r2SCAN+rVV10 on r2SCAN geometries gives cleavage fracture on a (111) plane decorated with Sc_Rh substitutional defects in Rh [Fm$\bar{3}$m] (1 Sc per 4 primitive in-plane unit cells (planar density 4.0 × 10¹⁴ cm⁻²), electrically neutral cell, fracture plane between layers initially 2.19 Å apart) (remark: the same calculation in r2SCAN missed its lab check; r2SCAN probably overstates the clean faces' magnetism) a change in relaxed work of separation per Sc atom (bulk-to-surface segregation energy, negative if embrittling) of -0.32 eV and a relaxed (W$_{sep}$ − W$_{sep}$,pure)/W$_{sep}$,pure of -3.9 %.